a bilayer of ZrSSe (S-Zr-Se from the bottom) on ZrS2 in AbC BaC stacking, sites lettered from the bottom, anions in capitals, strained to a common lattice
functional: HSE06 on r2SCAN+rVV10 geometries
remark: not checked against measurements
valence-band maximum (VBM) at Γ vs. vacuum above the slab: -6.413 eV
VBM weight on layer 1 from the bottom: 0.00 %
VBM weight on layer 2 from the bottom: 100 %
conduction band minimum at M relative to the top vacuum level: -5.108 eV
contribution of layer 1 from the bottom to the conduction band minimum: 94 %
contribution of layer 2 from the bottom to the conduction band minimum: 6 %

a bilayer of HfSSe (S-Hf-Se from the bottom) on HfSe2 in AbC BaC stacking, sites lettered from the bottom, anions in capitals, strained to a common lattice
functional: optB86b-vdW
remark: not checked against measurements
valence band edge Ev relative to the vacuum above the top surface: -5.587 eV
E_CBM − E_vac (top side): -5.212 eV

bilayer of WSiGeN4 (N-Ge-N-W-N-Si-N from the bottom) on WSiGeN4 (N-Si-N-W-N-Ge-N from the bottom) in AbBcBbA BaAcAaB stacking, sites lettered from the bottom, anions in capitals
functional: DFT (LDA)
remark: not checked against measurements
valence band edge Ev relative to the vacuum above the top surface: -5.050 eV
E_CBM − E_vac (top side): -3.543 eV

monolayer boron phosphide on a polar monolayer of α-In2Se3-type Ga2Se3, 2×2 on √3×√3 cells, rotated by 30°, the polar layer strained to fit, the polar layer's dipole towards boron phosphide, which lies on its fourfold side
functional: rev-vdW-DF2 with spin-orbit coupling
remark: not checked against measurements
valence band maximum relative to the vacuum above (at 0.35 of the way from Γ to K in the supercell's folded zone): -4.702 eV
VBM weight on layer 1 from the bottom: 100 %
VBM weight on layer 2 from the bottom: 0.00 %
conduction band minimum relative to the vacuum above (at K in the supercell's folded zone): -4.418 eV
contribution of layer 1 from the bottom to the conduction band minimum: 5 %
contribution of layer 2 from the bottom to the conduction band minimum: 95 %

CuSbP2Se6 monolayer, CuInP2S6 structure type, relaxed from a polar start, dipole pointing up
functional: DFT (PBEsol)
remark: not checked against measurements; another form is lower than the polar one
valence band edge Ev relative to the vacuum above the top surface: -5.214 eV
E_CBM − E_vac (top side): -4.156 eV

an α-In2Se3-type monolayer of In2SSe2 (Se-In-S-In-Se from the bottom), relaxed from a polar start, fourfold metal below and sixfold above
functional: DFT (PBEsol)
remark: not checked against measurements
valence band edge Ev relative to the vacuum above the top surface: -6.398 eV
E_CBM − E_vac (top side): -5.520 eV

bilayer of GaSe-type GaInTe2 (Te-In-Ga-Te from the bottom) on GaSe-type GaInTe2 (Te-Ga-In-Te from the bottom) in AbbA BccB stacking, sites lettered from the bottom, anions in capitals
functional: rev-vdW-DF2 with spin-orbit coupling
remark: not checked against measurements
VBM relative to the vacuum level above (at 0.16 of the way from Γ to K): -5.045 eV
VBM weight on layer 1 from the bottom: 48 %
VBM weight on layer 2 from the bottom: 52 %
zone-center conduction-band minimum (CBM) measured from the upper-surface vacuum level: -4.339 eV
contribution of layer 1 from the bottom to the conduction band minimum: 51 %
contribution of layer 2 from the bottom to the conduction band minimum: 49 %

GaS monolayer on a polar CuBiP2S6 monolayer, √3×√3 on 1×1 cells, rotated by 30°, the polar layer strained to fit, the polar layer's dipole away from GaS, which lies on its side without the Cu
functional: rev-vdW-DF2
remark: not checked against measurements
valence band edge Ev relative to the vacuum above the top surface: -6.266 eV
E_CBM − E_vac (top side): -4.312 eV

a 4-layer stack of MoSi2N4 in AbBcBbA BcCaCcB CaAbAaC BcCaCcB stacking, sites lettered from the bottom, anions in capitals
functional: rev-vdW-DF2 with spin-orbit coupling
remark: not checked against measurements
valence-band maximum (VBM) at Γ vs. vacuum above the slab: -5.430 eV
VBM weight on layer 1 from the bottom: 89 %
VBM weight on layer 2 from the bottom: 11 %
VBM weight on layer 3 from the bottom: 0.00 %
VBM weight on layer 4 from the bottom: 0.00 %
conduction band minimum at K relative to the top vacuum level: -3.973 eV

an SnS-type monolayer of PbSnSSe (Sn and S above, Pb and Se below), relaxed from a polar start
functional: r2SCAN+rVV10
remark: not checked against measurements; another form is lower than the polar one
VBM relative to the vacuum level above, at 0.80 of the Γ–X line measured from Γ: -5.042 eV
EC − E_vac,top at 0.89 of the Γ→Y path: -3.373 eV

a bilayer of α-In2Se3-type Al2Te3 (fourfold side up) on α-In2Se3-type Al2Te3 (fourfold side down) in AbBcA BaCcB stacking, sites lettered from the bottom, anions in capitals
functional: rev-vdW-DF2 with spin-orbit coupling
remark: not checked against measurements
E_VBM − E_vac(top) at 0.26 of the way from Γ to M: -4.301 eV
VBM weight on layer 1 from the bottom: 75 %
VBM weight on layer 2 from the bottom: 25 %
conduction band minimum (CBM) relative to the top-side vacuum level, at 0.91 of the way from Γ to M: -3.658 eV
contribution of layer 1 from the bottom to the conduction band minimum: 18 %
contribution of layer 2 from the bottom to the conduction band minimum: 82 %

an antiparallel bilayer of CdI2-type CaCl2 in AbC AcB stacking, sites lettered from the bottom, anions in capitals
functional: HSE06 on r2SCAN+rVV10 geometries
remark: not checked against measurements
VBM relative to the vacuum level above (at 0.19 of the way from Γ to K): -9.022 eV
VBM weight on layer 1 from the bottom: 43 %
VBM weight on layer 2 from the bottom: 57 %
conduction band minimum at M relative to the top vacuum level: -1.919 eV
contribution of layer 1 from the bottom to the conduction band minimum: 72 %
contribution of layer 2 from the bottom to the conduction band minimum: 28 %

bilayer of GaSe-type Ga2SSe (Se-Ga-Ga-S from the bottom) on PtSe2 in AbC AbbA stacking, sites lettered from the bottom, anions in capitals, strained to a common lattice
functional: r2SCAN+rVV10
remark: not checked against measurements
VBM relative to the vacuum level above (at 0.21 of the way from Γ to K): -5.815 eV
VBM weight on layer 1 from the bottom: 62 %
VBM weight on layer 2 from the bottom: 38 %
conduction band minimum (CBM) relative to the top-side vacuum level, at 0.48 of the way from Γ to M: -4.385 eV
contribution of layer 1 from the bottom to the conduction band minimum: 96 %
contribution of layer 2 from the bottom to the conduction band minimum: 4 %

MoS2, 6 layers, stacking AbA BcB AbA BcB CaC AbA, sites lettered from the bottom, anions in capitals
functional: rev-vdW-DF2
remark: not checked against measurements
valence band edge Ev relative to the vacuum above the top surface: -5.619 eV
E_CBM − E_vac (top side): -4.728 eV

monolayer GaSe-type AlS on a polar monolayer of α-In2Se3-type Ga2S3, 1×1 on 1×1 cells, the polar layer strained to fit, the polar layer's dipole away from GaSe-type AlS, which lies on its sixfold side
functional: r2SCAN+rVV10
remark: not checked against measurements
VBM relative to the vacuum level above (at 0.37 of the way from Γ to K): -6.357 eV
VBM weight on layer 1 from the bottom: 6 %
VBM weight on layer 2 from the bottom: 94 %
conduction band minimum at M relative to the top vacuum level: -4.911 eV
contribution of layer 1 from the bottom to the conduction band minimum: 98 %
contribution of layer 2 from the bottom to the conduction band minimum: 2 %

a parallel bilayer of MgCl2 on ZrS2 in AbC AbC stacking, sites lettered from the bottom, anions in capitals, strained to a common lattice
functional: rev-vdW-DF2
remark: not checked against measurements
valence band edge Ev relative to the vacuum above the top surface: -6.479 eV
E_CBM − E_vac (top side): -5.397 eV